When LiReO<sub>4</sub> in I-4, No. 82 is calculated with MACE-MPA-0 (machine-learned potential) (remark: doubtful), the enthalpy of formation is -1.98 eV atom⁻¹. When LiReO4 (phase not stated) is measured, the formation enthalpy is -253.4 kcal/mol (298 K). When Sn2GeSi in Pmm2 is calculated with PBEsol, the enthalpy of formation is 0.11 eV atom⁻¹. We ran PET-OMAD-S (machine-learned potential) on NaSrP in F-43m, No. 216 and found that its enthalpy of formation is -0.79 eV atom⁻¹. We ran r2SCAN on MoNi<sub>2</sub>Al<sub>3</sub> in P4/mmm, No. 123 and found that its enthalpy of formation is -0.49 eV atom⁻¹. We ran r2SCAN on ZnAu<sub>2</sub>Al in P4/mmm, No. 123 and found that its enthalpy of formation is -0.25 eV atom⁻¹. When MgIn<sub>2</sub>SnS<sub>4</sub> in I-42m, No. 121 is calculated with r2SCAN, the enthalpy of formation is -0.69 eV atom⁻¹. When NaAsTi<sub>2</sub>O<sub>6</sub> in C2/m, No. 12 is calculated with PBEsol, the enthalpy of formation is -2.34 eV atom⁻¹. We ran PBEsol on FeTeSe in Pmn2<sub>1</sub>, No. 31 (remark: doubtful: two programs disagree under PBEsol) and found that its enthalpy of formation is -0.34 eV atom⁻¹. We ran MACE-MPA-0 (machine-learned potential) on TiCu4Al in Cmmm and found that its enthalpy of formation is -0.19 eV atom⁻¹. When ScTaN<sub>2</sub> in P6<sub>3</sub>/mmc, No. 194 is calculated with TM, the enthalpy of formation is -1.75 eV atom⁻¹. When NaScSe<sub>2</sub> in P-3m1, No. 164 is calculated with HSE06, the enthalpy of formation is -1.79 eV atom⁻¹. We ran r2SCAN on LiZrRuP in F-43m, No. 216 and found that its enthalpy of formation is -0.71 eV atom⁻¹. When AgBiSBr<sub>2</sub> in Cmcm, No. 63 is calculated with TM (remark: doubtful: it includes the strain energy of another functional's geometry), the enthalpy of formation is -0.60 eV atom⁻¹. We ran r2SCAN+D3(BJ) on BiSbSTe<sub>2</sub> in Cm, No. 8 and found that its enthalpy of formation is -0.25 eV atom⁻¹. When In<sub>2</sub>AlP<sub>3</sub> in Cm, No. 8 is calculated with PBEsol, the enthalpy of formation is -0.06 eV atom⁻¹. We ran PBEsol on Ga3AlN2Sb2 in Pmm2 and found that its enthalpy of formation is -0.05 eV atom⁻¹. We ran rMS-RPBEl on MgAg<sub>2</sub>GeSe<sub>4</sub> in I-4, No. 82 (remark: doubtful: it includes the strain energy of another functional's geometry) and found that its enthalpy of formation is -0.41 eV atom⁻¹. We ran LDA on HfZr<sub>2</sub>Pt<sub>3</sub>Sn<sub>3</sub> in Amm2, No. 38 (remark: doubtful: it includes the strain energy of another functional's geometry) and found that its enthalpy of formation is -0.82 eV atom⁻¹. We ran r2SCAN+D3(BJ) on BaAg2SiS4 in I-42m and found that its enthalpy of formation is -1.12 eV atom⁻¹. We ran r2SCAN on MgPtZn in Pm, No. 6 and found that its enthalpy of formation is -0.58 eV atom⁻¹. When MgAlGaO<sub>4</sub> in Imma, No. 74 is calculated with PBEsol, the enthalpy of formation is -2.63 eV atom⁻¹. We ran PET-OMat-S (machine-learned potential) on HfMoSi in Ima2 and found that its enthalpy of formation is -0.51 eV atom⁻¹. When perovskite-type LaRh<sub>3</sub>B is calculated with BLYP, the enthalpy of formation is -0.72 eV atom⁻¹. When HfTaInAl in P4mm is calculated with r2SCAN, the enthalpy of formation is -0.20 eV atom⁻¹.